We ran SCAN on Zr$_{3}$TaC$_{2}$N$_{2}$ (No. 166) (remark: doubtful: it includes the strain energy of another functional's geometry) and found that its E$_{f}$ is -1.46 eV atom⁻¹.

When LaPtGaSi (Cmcm) is calculated with BEEF-vdW, the E$_{f}$ is -0.94 eV atom⁻¹.

We ran RPA@r2SCAN on Sr$_{2}$CoVO$_{6}$ (No. 225) and found that its E$_{f}$ is -2.50 eV atom⁻¹.

When Ge$_{2}$Zn$_{2}$S$_{3}$Te (No. 8) is calculated with DFT (r2SCAN) (remark: doubtful: it includes the strain energy of another functional's geometry), the E$_{f}$ is -0.34 eV atom⁻¹.

We ran AM05 on SrCu7O12 (Im-3) (remark: doubtful: it includes the strain energy of another functional's geometry) and found that its E$_{f}$ is -0.65 eV atom⁻¹.

When In$_{2}$AlSbAs$_{2}$ (No. 44) is calculated with DFT-PBEsol, the E$_{f}$ is -0.18 eV atom⁻¹.

When CaCo$_{2}$Sn$_{7}$ (No. 139) is calculated with MACE-MPA-0 (machine-learned potential), the E$_{f}$ is -0.18 eV atom⁻¹.

We ran r2SCAN+D3(BJ) on AgSb$_{2}$S$_{4}$ (No. 166) (remark: doubtful: the reference from which the result counts may be unsound) and found that its E$_{f}$ is -0.27 eV atom⁻¹.

We ran rev-vdW-DF2 on Al2TeSe (P63mc) and found that its E$_{f}$ is -0.53 eV atom⁻¹.

We ran RPA@r2SCAN on CoPdSi (No. 129) and found that its E$_{f}$ is -0.32 eV atom⁻¹.

We ran hybrid DFT (HSE06) on La$_{2}$S$_{2}$Te (No. 71) and found that its E$_{f}$ is -2.23 eV atom⁻¹.

We ran SevenNet-l3i5 (machine-learned potential) on YFeCo (Imma) and found that its E$_{f}$ is -0.20 eV atom⁻¹.